Simulation summary

Crystal, Symmetry, Functional, Result
FeGa2S4, #82, r2SCAN meta-GGA, maximum integrated spin magnetization within an atomic sphere 3.30 μB
HfMn12, C2, r2SCAN meta-GGA, maximum integrated spin magnetization within an atomic sphere 3.68 μB; average spin splitting in the highest 1 eV of occupied states 0.059 eV; splitting between spin-up and spin-down bands averaged over the bottom 1 eV of empty states 0.034 eV; max. current spin polarization P_max 9 %
BaCo(CO3)2, P-1, r²SCAN+U, maximum integrated spin magnetization within an atomic sphere 2.64 μB
ZrMnAs, Pnma, r2SCAN meta-GGA, maximum integrated spin magnetization within an atomic sphere 3.19 μB; average spin splitting in the highest 1 eV of occupied states 0.067 eV; splitting between spin-up and spin-down bands averaged over the bottom 1 eV of empty states 0.084 eV; max. current spin polarization P_max 7 %; energy difference E_non-AM − EAM between the most stable non-altermagnetic and altermagnetic orders 26 meV per magnetic atom